* Ti-Pd-Zn compound TiPd$_{2}$Zn (I4/mmm), vanadium substitutional on titanium, 1 of 8 replaced: r2SCAN spin polarisation near the Fermi level 6.84 %, total spin magnetic moment of the cell 2.104 μB, maximum site-projected spin moment 2.174 μB
* Ti6CuTe2 (P-62m), (10-10) surface, 18.3 Å film: PBEsol E$_{vac}$ − E$_{F}$ 3.76 eV
* copper(II) tantalate (Immm), tin substitutional on tantalum, 1 of 8 replaced: r²SCAN+D3(BJ)-ATM total spin magnetic moment of the cell 3 μB, maximum site-projected spin moment 0.668 μB
* rubidium silver platinum fluoride (RbAgPtF$_{6}$) (P312): SevenNet-0 (machine-learned potential) bulk modulus 20 GPa